NpRhIr2B2 (Cmmm) was studied in r²SCAN, where its colour CIELAB (L*) equals 78, its colour CIELAB (a*) equals 1, its colour CIELAB (b*) equals 4 and its colour CIELAB (C*) equals 4.